Calculated properties

UCu₄Al₈ (#139), iron-on-copper substitution (Fe_Cu), site fraction 1/8; rVV10; density of electronic states g(E) within roughly 0.4 eV on either side of the Fermi level: 0.601 states/eV per atom; spin polarization near the Fermi level: 43.82 %; net spin magnetic moment per cell: 4.865 μ_B; largest single-site spin moment (m_max): 2.066 μ_B
HfPt₉Zn₂ (#123), nickel-on-platinum substitution (Ni_Pt) (site 3 of 4), site fraction 1/18; vdW-DF2; density of electronic states g(E) within roughly 0.4 eV on either side of the Fermi level: 0.873 states/eV per atom
Mg₂In₉Sn (#123), calcium-on-magnesium substitution (Ca_Mg), site fraction 1/4; LDA; density of electronic states g(E) within roughly 0.4 eV on either side of the Fermi level: 0.443 states/eV per atom
Ta₃W₂Mo (#6); optB88-vdW; density of electronic states g(E) within roughly 0.4 eV on either side of the Fermi level: 0.750 states/eV per atom
Cu2Sb-type MnAlGe (P4/nmm); HSE06; density of electronic states g(E) within roughly 0.4 eV on either side of the Fermi level: 0.312 states/eV per atom; spin polarization near the Fermi level: -34.01 %; largest single-site spin moment (m_max): 3.519 μ_B; vs experiment: ordered moment = 1.7 μB (Cu2Sb type, for Mn, M(I) site)
V₂Mo (#227), neutral vanadium-on-molybdenum antisite defect, simulation box of 24 atoms; MS1; density of electronic states g(E) within roughly 0.4 eV on either side of the Fermi level: 0.714 states/eV per atom
Hf₄Ti₂OsRu (#123); PBEsol; density of electronic states g(E) within roughly 0.4 eV on either side of the Fermi level: 1.142 states/eV per atom; alloy formation enthalpy from the P4/mmm parent compounds Hf₂TiRu and Hf₂TiOs: -1.635 meV atom⁻¹
FeNi₅P (#123), cobalt-on-iron substitution (Co_Fe), site fraction 1/4; r2SCAN+rVV10; density of electronic states g(E) within roughly 0.4 eV on either side of the Fermi level: 0.520 states/eV per atom; spin polarization near the Fermi level: -31.37 %; net spin magnetic moment per cell: 18.29 μ_B; largest single-site spin moment (m_max): 3.410 μ_B
Heusler ZrNi2In (Fm-3m), Ti substituting for Zr, 1 in 8; mBEEF; density of electronic states g(E) within roughly 0.4 eV on either side of the Fermi level: 0.703 states/eV per atom
Y₂Ir₄CuP₃ (#115); r2SCAN; density of electronic states g(E) within roughly 0.4 eV on either side of the Fermi level: 0.312 states/eV per atom
TiPd₅Si (#123), neutral palladium vacancy (V_Pd) (11-fold site), simulation box of 28 atoms; PBEsol; density of electronic states g(E) within roughly 0.4 eV on either side of the Fermi level: 0.552 states/eV per atom
ordered Zr₀.₅Ti₀.₅Te₂ (#10); LDA; density of electronic states g(E) within roughly 0.4 eV on either side of the Fermi level: 0.446 states/eV per atom